DFT results

crystal  space group  theory  remark  highest zone-center phonon [cm-1]
C2HfW2  R-3m  MACE-MPA-0 (machine-learned potential)  without LO-TO splitting  573